Calculated properties

crystal, symmetry, system, theory, remark, result, measured
orthorhombic nickel monogermanide, Pnma, "(100)-oriented surface, film 8.0 angstroms in thickness", GGA-PBEsol, -, mean nearest-neighbour distance 2.348 Å; slab thickness between the outermost nuclei 7.188 Å; shortest interatomic distance d_min 2.310 Å, -
diamond cubic elemental silicon, Fd-3m, "(001)-oriented surface, hydrogen-terminated film, 16.3 Å thick", HSE06@PBE, -, computed lowest direct bandgap 1.522 eV, bulk Si (Fd-3m): smallest direct gap 3.4 eV (300 K)
Al2CTe, R3m, "neutral O_{i}, 64-site supercell", HSE, "doubtful: the step to a band edge, which was taken from another method's bands, may not hold here", computed width of the largest electronic gap close to EF 0.411 eV; computed E_LUMO − E_HOMO 0.411 eV, -
Ga2InN3, Cmc2_1, "(100)-oriented surface, film 15.0 angstroms in thickness", PW91, -, electron affinity (EA) 4.90 eV, -
D03 triiron silicide, -, "(110)-oriented surface, film 3.9 angstroms in thickness", GGA-PBEsol, -, WF 4.85 eV, -
CdZn3Te2Se2, Cmm2, -, GGA-PBEsol, -, volume per atom 26.4 A^3/atom, -
BiNi2Y2Sb, R3m, "(11-20)-oriented surface, film 6.7 angstroms in thickness", GGA-PBEsol, -, mean nearest-neighbour distance 2.642 Å; slab thickness between the outermost nuclei 4.929 Å; shortest interatomic distance d_min 2.562 Å, -
MoW4S10, Cm, "2D slab, 2-layer stack", vdW-DF2, doubtful, valence band maximum below the vacuum level 5.62 eV, -
Mn2BaP2, I4/mmm, "(101)-oriented surface, film 3.6 angstroms in thickness", GGA-PBE, -, mean nearest-neighbour distance 2.430 Å; slab thickness between the outermost nuclei 2.413 Å; shortest interatomic distance d_min 2.245 Å, -
HfSTe, -, "neutral S vacancy in a sheet, 36-atom cell, from the pure elements", GGA-PBEsol, doubtful, defect formation enthalpy ΔHf 4.07 eV, -
ZnHgTe2, P3m1, -, GGA-PBEsol, -, formation energy -0.24 eV per atom, -
Cd2CaC3N6, C2/m, "(010)-oriented surface, film 10.7 angstroms in thickness", r²SCAN, -, specific surface energy 0.54 J/m², -
Ge3Si3N8, P-6, "neutral Si_{Ge}, 28-atom cell, chemical potentials of the pure elements", PET-MAD-S 1.6+D3(BJ) (machine-learned potential), -, defect formation enthalpy ΔHf -2.58 eV, -
Al4CuAu, I422, "(100)-oriented surface, film 9.2 angstroms in thickness", PBE+D3, doubtful: it includes the strain energy of another functional's geometry, specific surface energy 1.51 J/m², -
P-gold monobromide, -, "2D slab, 1-layer", PBE+D3(BJ), doubtful, mean nearest-neighbour distance 2.498 Å, -
perovskite gadolinium scandium oxide, -, "(001)-oriented surface, film 8.2 angstroms in thickness", r²SCAN, -, largest on-site spin moment 6.872 μB, -
ZnCdMg6O8, P4/mmm, "neutral Cd_{Mg} (site 2 of 3), 32-atom cell, chemical potentials of the pure elements", LDA, doubtful: it includes the strain energy of another functional's geometry, defect formation enthalpy ΔHf 3.83 eV, -
Al3CoTi2, Pmm2, "Ga_{Al} (site 5 of 6), 8.33% Ga-doped", AM05, -, DOS near EF (about ±0.4 eV) 0.815 states/eV per atom; spin polarisation of the electronic states near the Fermi level -0.30 %, -
TaSSe, P6_3mc, "neutral V_{S}, 24-site supercell", LDA, -, DOS near EF (about ±0.4 eV) 0.509 states/eV per atom, -
TiZrBa2O6, P4mm, "Cl_{O} (next to 2 Zr), substituted fraction x = 1/24", GGA-PBE, -, substitutional energy 4.42 eV, -
TiHfN2, P-6m2, -, LDA, -, a 2.997 Å; lattice parameter c 5.176 Å; ρ_calc 10.49 g/cc; mean nearest-neighbour distance 2.147 Å; avg. distance from Ti to its 6 NNs 2.132 Å, -
SnGeSSe, R3m, -, PET-MAD-S 1.6 (machine-learned potential), doubtful: it relaxed to a cell whose proportions differ from the given one's by over 8%, volume per atom 25.0 A^3/atom, -
GeHf2O6, C222, -, GGA-PBE, doubtful, direction-averaged hole mass mh (harmonic mean) 2.873 mₑ, -
GaNi2HfAs, I4mm, "(100)-oriented surface, film 3.8 angstroms in thickness", GGA-PBE, -, computed band gap Eg 0.00 eV, -